Simulation summary

Q: What does LAK ΔSCF on r²SCAN geometries give for an In atom (neighbours O at 2.08, 2.10, 2.12, 2.14 and 2.35 Å; nearest metal Zn at 3.00 Å; 2.36 Å from the defect) at an O vacancy (charge +2; the missing O was bonded to 2 In and 2 Zn; nearest metals In at 2.4 Å, Zn at 2.5 Å, Zn at 2.7 Å, In at 2.8 Å and Zn at 2.9 Å) in amorphous InZnO_x (In/Zn = 1/2) (remark: not checked against measurements; a learned potential made the glass; includes a lasting rearrangement of the glass; without the cell's charged background, about 0.2 eV higher per unit of positive charge)?
A: The In 3d chemical shift in binding energy, referenced to the average of all In sites in the defect-free film is 0.43 eV.

Task: estimate the LAK ΔSCF on r²SCAN geometries result for an In atom (with a share of the trapped electrons; neighbours O at 2.22, 2.27, 2.34 and 2.39 Å; H at 2.12 Å; nearest metal In at 2.84 Å; 1.73 Å from the defect) at an O vacancy holding one H (charge -1; as H on metal; the missing O was bonded to 2 In and 2 Zn; nearest metals In at 1.7 Å, Zn at 1.9 Å, In at 2.1 Å, Zn at 2.4 Å and Ga at 3.4 Å) in non-crystalline InGaZnO4 formed by cooling at 3 kelvin per picosecond (remark: not checked against measurements; a learned potential made the glass; it may ionize in a larger cell; metals trap two of the electrons, and in HSE06 such forms are almost never as stable as charge +1; without the cell's charged background, about 0.2 eV higher per unit of positive charge).
Answer: In 3d chemical shift in binding energy, referenced to the average of all In sites in the defect-free film 0.14 eV

Task: estimate the r²SCAN ΔSCF result for an In atom (with a share of the trapped electrons; neighbours O at 2.15, 2.20, 2.20, 2.27 and 2.37 Å; nearest metal In at 2.82 Å; 2.1 Å from the defect) at an O vacancy with one H 2.6 Å away (charge -1; as H on metal; the missing O was bonded to 4 In; the metals nearest to the vacant site are In at 1.8 Å, In at 2.1 Å, In at 2.3 Å, In at 3.0 Å and In at 3.9 Å) in glassy In2O3 (remark: not checked against measurements; a learned potential made the glass; it may ionize in a larger cell; metals trap two of the electrons, and in HSE06 such forms are almost never as stable as charge +1; without the cell's charged background, about 0.2 eV higher per unit of positive charge).
Answer: In 3d chemical shift in binding energy, referenced to the average of all In sites in the defect-free film -0.10 eV

Q: What does HSE06 ΔSCF on r²SCAN geometries give for an In atom (neighbours O at 2.15, 2.17, 2.23, 2.24 and 2.26 Å; H at 1.74 Å; nearest metal Zn at 3.00 Å; 1.74 Å from the defect) at an O vacancy holding one H (charge -1; as H on metal; the missing O was bonded to 1 In, 1 Ga and 1 Zn; nearest metals Zn at 1.7 Å, Ga at 1.7 Å, In at 2.3 Å, In at 2.8 Å and Zn at 3.2 Å) in amorphous mixed oxide of indium, gallium and zinc in the atomic proportions 2:1:3 (remark: not checked against measurements; a learned potential made the glass; it may ionize in a larger cell; metals trap two of the electrons, and in HSE06 such forms are almost never as stable as charge +1; without the cell's charged background, about 0.2 eV higher per unit of positive charge)?
A: The In 3d chemical shift in binding energy, referenced to the average of all In sites in the defect-free film is -0.96 eV.

Task: estimate the r²SCAN ΔSCF on HSE06 geometries result for an In atom (bonded to 4 O at 2.08 to 2.14 Å and 1 Cl at 2.57 Å; bonded to the added Cl; 0.6 Å into the amorphous InGaZnO4 from the interface) at an O vacancy with added Cl (charge +1; 1.5 Å into the amorphous InGaZnO4 from the interface) in a stack of SiO2 on InGaZnO4 (both amorphous) (remark: atoms' shifts narrowly missed their lab check; one small model of the interface; a final state kept from drawing electrons into an empty level).
Answer: ΔBE (In 3d, same atom, with defect minus without) 0.84 eV

Task: estimate the LAK ΔSCF on r²SCAN geometries result for an In atom (with a share of the trapped electrons; neighbours O at 2.13, 2.22, 2.25 and 2.27 Å; nearest metal In at 3.02 Å; 1.81 Å from the defect) at an O vacancy (charge 0; the missing O was bonded to 3 In; nearest metals In at 1.8 Å, In at 1.9 Å, In at 2.2 Å, Zn at 3.4 Å and Zn at 3.5 Å) in amorphous InZnO_x (In/Zn = 5/1) (remark: not checked against measurements; a learned potential made the glass; it may ionize in a larger cell; includes a lasting rearrangement of the glass).
Answer: In 3d chemical shift in binding energy, referenced to the average of all In sites in the defect-free film -0.41 eV

Q: What does LAK ΔSCF on r²SCAN geometries give for an In atom (neighbours O at 2.05, 2.09, 2.10, 2.14 and 2.40 Å; nearest metal Zn at 2.95 Å; 3.5 Å from the defect) at interstitial H (charge +1; as a hydroxyl; nearest metals Zn at 2.4 Å, In at 2.6 Å, In at 2.8 Å, In at 2.8 Å and In at 3.4 Å) in amorphous InZnO_x (In/Zn = 2/1) (remark: not checked against measurements; a learned potential made the glass; includes a lasting rearrangement of the glass; without the cell's charged background, about 0.2 eV higher per unit of positive charge)?
A: The In 3d chemical shift in binding energy, referenced to the average of all In sites in the defect-free film is 0.16 eV.

Task: estimate the LAK ΔSCF on r²SCAN geometries result for an In atom (with a share of the trapped electrons; neighbours O at 2.10, 2.21, 2.23 and 2.56 Å; nearest metal Zn at 2.57 Å; 2.73 Å from the defect) at interstitial H (charge -1; as a hydroxyl; nearest metals Zn at 2.4 Å, Zn at 2.4 Å, Zn at 2.4 Å, Ga at 2.6 Å and In at 2.7 Å) in amorphous In-Ga-Zn oxide (In:Ga:Zn = 1:3:2) (remark: not checked against measurements; a learned potential made the glass; metals trap two of the electrons, and in HSE06 such forms are almost never as stable as charge +1; includes a lasting rearrangement of the glass; without the cell's charged background, about 0.2 eV higher per unit of positive charge).
Answer: In 3d chemical shift in binding energy, referenced to the average of all In sites in the defect-free film -0.86 eV

Task: estimate the r²SCAN ΔSCF result for an In atom (neighbours O at 2.10, 2.12, 2.22, 2.29 and 2.33 Å; H at 1.90 Å; nearest metal In at 3.25 Å; 1.9 Å from the defect) at interstitial H (charge -1; as H on metal; nearest metals In at 1.9 Å, In at 2.0 Å, Zn at 2.7 Å, Ga at 2.9 Å and In at 3.4 Å) in amorphous mixed oxide of indium, gallium and zinc in the atomic proportions 3:1:1 (remark: not checked against measurements; a learned potential made the glass; usually not the lowest form at this charge; without the cell's charged background, about 0.2 eV higher per unit of positive charge).
Answer: In 3d chemical shift in binding energy, referenced to the average of all In sites in the defect-free film -0.30 eV

Q: What does r²SCAN ΔSCF give for an In atom (neighbours O at 2.08, 2.16, 2.20 and 2.29 Å; H at 1.79 Å; nearest metal In at 3.01 Å; 1.79 Å from the defect) at an O vacancy holding two H (charge 0; as two H on metals; the missing O was bonded to 4 In; nearest metals In at 2.1 Å, In at 2.2 Å, In at 2.5 Å, In at 2.5 Å and Ga at 3.6 Å) in amorphous mixed oxide of indium, gallium and zinc in the atomic proportions 3:1:2 (remark: not checked against measurements; a learned potential made the glass)?
A: The In 3d chemical shift in binding energy, referenced to the average of all In sites in the defect-free film is 0.20 eV.

Task: estimate the r²SCAN ΔSCF result for an In atom (neighbours O at 2.05, 2.11, 2.11, 2.12 and 2.47 Å; nearest metal Ga at 3.35 Å; 2.91 Å from the defect) at interstitial H (charge +1; as a hydroxyl; nearest metals Ga at 2.4 Å, In at 2.6 Å, In at 2.7 Å, In at 2.9 Å and In at 3.1 Å) in amorphous InGaO_x (In/Ga = 3/1) (remark: not checked against measurements; a learned potential made the glass; without the cell's charged background, about 0.2 eV higher per unit of positive charge).
Answer: In 3d chemical shift in binding energy, referenced to the average of all In sites in the defect-free film 0.17 eV

Q: What does PBEsol ΔSCF on r²SCAN geometries give for In-site Na in InP (charge -2, atom: In with 4 P at 2.50 to 2.58 Å, 4.2 Å from the defect) (remark: such values missed their lab check, which had only other elements; one k-point can split like atoms by about 0.3 eV)?
A: The EB(In 3d) − EB(In 3d, perfect crystal) is -0.54 eV.

Task: estimate the PBEsol ΔSCF on HSE06 geometries result for an In atom (bonded to 3 O at 2.15 to 2.45 Å; 1.6 Å from the defect's centre; 0.5 Å into the amorphous In3GaZn2O8 from the interface) at an O vacancy (charge 0; 0.7 Å into the amorphous In3GaZn2O8 from the interface) in a stack of HfO2 on In3GaZn2O8 (both amorphous) (remark: atoms' shifts narrowly missed their lab check; one small model of the interface).
Answer: indium 3d binding energy minus its average over the interior of the amorphous In3GaZn2O8 lacking the defect -0.15 eV, In 3d core-level shift in the initial-state approximation, relative to the average for atoms inside the amorphous In3GaZn2O8 in the absence of the defect 0.29 eV and final-state contribution to the In 3d core-level shift relative to the mean line inside defect-free amorphous In3GaZn2O8 -0.44 eV

Task: estimate the r²SCAN ΔSCF result for an In atom (with a share of the trapped electrons; neighbours O at 2.15, 2.28, 2.28 and 2.30 Å; nearest metal In at 2.96 Å; 5.11 Å from the defect) at interstitial H (charge -1; as a hydroxyl; nearest metals Zn at 2.6 Å, Zn at 2.6 Å, In at 2.7 Å, In at 2.7 Å and Zn at 3.0 Å) in amorphous InZnO_x (In/Zn = 1/1) (remark: not checked against measurements; a learned potential made the glass; it may ionize in a larger cell; metals trap two of the electrons, and in HSE06 such forms are almost never as stable as charge +1; includes a lasting rearrangement of the glass; without the cell's charged background, about 0.2 eV higher per unit of positive charge).
Answer: In 3d chemical shift in binding energy, referenced to the average of all In sites in the defect-free film 0.06 eV

Task: estimate the HSE06 ΔSCF on r²SCAN geometries result for an In atom (with a share of the trapped electrons; neighbours O at 2.08, 2.10, 2.13 and 2.30 Å; nearest metal In at 2.94 Å; 3.59 Å from the defect) at interstitial H (charge -1; as a hydroxyl; nearest metals Zn at 2.3 Å, Zn at 2.4 Å, In at 2.5 Å, Zn at 2.7 Å and Ga at 2.8 Å) in amorphous mixed oxide of indium, gallium and zinc in the atomic proportions 5:1:3 (remark: not checked against measurements; a learned potential made the glass; the structure isn't a minimum in HSE06; it may ionize in a larger cell; metals trap two of the electrons, and in HSE06 such forms are almost never as stable as charge +1; includes a lasting rearrangement of the glass; without the cell's charged background, about 0.2 eV higher per unit of positive charge).
Answer: In 3d chemical shift in binding energy, referenced to the average of all In sites in the defect-free film -0.93 eV

Task: estimate the PBEsol ΔSCF on HSE06 geometries result for an In atom (bonded to 1 H at 2.05 Å and 5 O at 2.09 to 2.30 Å; bonded to the added H; 1.1 Å into the amorphous In3GaZn2O8 from the interface) at an O vacancy with added H (charge +1; 0.8 Å into the amorphous In3GaZn2O8 from the interface) in a stack of Al2O3 on In3GaZn2O8 (both amorphous) (remark: atoms' shifts narrowly missed their lab check; one small model of the interface).
Answer: ΔBE (In 3d, same atom, with defect minus without) 0.44 eV, initial-state component of the In 3d CLS vs. the same atom in the defect-free cell 0.56 eV and ΔEB^final(In 3d), screening term only, vs. the same atom without the defect -0.12 eV

Task: estimate the HSE06 ΔSCF on r²SCAN geometries result for a complex of Cd-site Na and Cd-site In in CdTe (charge 0, atom: In with 4 Te at 2.78 to 2.84 Å, part of the defect) (remark: such values missed their lab check, which had only other elements).
Answer: In 3d core-level shift with respect to In_Cd in the +1 charge state -0.29 eV